Calculations on BaGeTeO6 (No. 149) (600 K) with r2SCAN yield a phonon frequency below which 50% of the heat is carried for a grain size of 100 nm of 85 cm-1 and a phonon frequency below which 90% of the heat is carried for a grain size of 100 nm of 307 cm-1. With r2SCAN, we obtain for V2TiSe4 (No. 12) (600 K) an intragrain lattice thermal conductivity along a for a grain size of 100 nm of 2.0 W m⁻¹ K⁻¹, a b-axis lattice thermal conductivity of a single 100 nm grain of 2.7 W m⁻¹ K⁻¹ and a c-axis κph within one 100 nm crystallite of 1.7 W m⁻¹ K⁻¹. With HSE06 + spin-orbit coupling, we obtain for conduction-band electrons in Y2Se3 (No. 70) a thermoelectric power (TEP) at 900 K with doping of 1e+18 per cubic centimetre of -635 μV/K, a thermoelectric power (TEP) at 900 K with doping of 1e+19 per cubic centimetre of -437 μV/K, a thermoelectric power (TEP) at 900 K with doping of 1e+20 per cubic centimetre of -244 μV/K and a thermoelectric power (TEP) at 900 K with doping of 1e+21 per cubic centimetre of -82 μV/K. Calculations on Nb2B3 (No. 63) (600 K) with r2SCAN (remark: metallic, and in good metals electrons carry most of the heat; by r2SCAN, their part is 62 W/(m K) at 300 K; the lattice part leaves out scattering by electrons, so may be too high) yield a phononic part of the thermal conductivity for heat flow along the crystallographic a axis of 26 W m⁻¹ K⁻¹, a phonon thermal conductivity along b of 17 W m⁻¹ K⁻¹ and a lattice thermal conductivity κl in the c direction of 31 W m⁻¹ K⁻¹. With HSE06 + spin-orbit coupling, we obtain for BeAg2SiTe4 (No. 82) a thermopower S (undoped, T = 900 K) of 4 μV/K. With r2SCAN, we obtain for the O 1s core level of Li3NbO4 (I-43m) (reference: IrO2, in space group 136) an EB referred to the valence-band maximum (VBM) of 527.71 eV, a core-level binding energy shift of -2.29 eV, a ΔBE (initial-state contribution) of -3.95 eV and a final-state screening contribution to the chemical shift of 1.66 eV. Calculations on Nb5N6 (No. 193) with r2SCAN yield an average second-order on-site IFC of Nb atoms of 318 N/m and an average second-order on-site IFC of N atoms of 242 N/m. With r²SCAN+rVV10, we obtain for CdCuAgGeSe4 (No. 82) (remark: may be too low, without LO-TO splitting) a phonon cutoff frequency of 277 cm-1. With r2SCAN, we obtain for tetragonal NbLaO4 a square root of the c-axis mean-square displacement (MSD) of La at 298 K of 0.071 angstrom, a root-mean-square displacement of lanthanum perpendicular to the c axis at 298 K of 0.084 angstrom, a square root of the c-axis mean-square displacement (MSD) of Nb at 298 K of 0.106 angstrom, a root-mean-square displacement of niobium perpendicular to the c axis at 298 K of 0.077 angstrom, a square root of the c-axis mean-square displacement (MSD) of O at 298 K of 0.100 angstrom and a root-mean-square displacement of oxygen perpendicular to the c axis at 298 K of 0.112 angstrom. Calculations on SnZnAsP (No. 24) (600 K) with r2SCAN yield an intragrain lattice thermal conductivity along a for a grain size of 100 nm of 4.0 W m⁻¹ K⁻¹, a b-axis lattice thermal conductivity of a single 100 nm grain of 4.3 W m⁻¹ K⁻¹ and a c-axis κph within one 100 nm crystallite of 3.8 W m⁻¹ K⁻¹. With r2SCAN, we obtain for AlMgLiF6 (No. 150) a Raman shift Δν̃ of the most intense peak of 562 cm-1, a percent area of the most intense Raman band of 42, a scattering efficiency of the strongest Raman line of 3.6 ×10⁻⁹ per cm per sr, a spectrally integrated Raman efficiency (all bands) of 8.7 ×10⁻⁹ per cm per sr and a directionally averaged high-frequency permittivity of 1.97. Calculations on GeSiON2 (P21) with r2SCAN yield a position of the strongest infrared absorption band of 871 cm-1, an infrared intensity IIR of the strongest IR-active phonon of 1257 km/mol, a combined IR intensity of all vibrational modes of 5096 km/mol and a highest infrared-active longitudinal optical mode frequency of 1120 cm-1. Calculations on In3Pt2PdY3 (No. 189) with PBEsol + spin-orbit coupling yield an a-axis plasma energy of 2.8 eV and a plasma energy along the c axis of 4.8 eV. Calculations on WOF4 (No. 79) with r²SCAN and r²SCAN+rVV10 yield a static dielectric constant of 4.5. With PBEsol + spin-orbit coupling, we obtain for LaIrGe (I41md) a room-temperature resistivity of 110.0 micro-ohm cm. With r2SCAN, we obtain for Ga2Mg2CaN4 (No. 8) (300 K) a median free path of the heat carriers of 45 nm, a median vg (heat carriers) of 3.8 km s⁻¹ and a median relaxation time of heat-carrying phonons of 11 ps.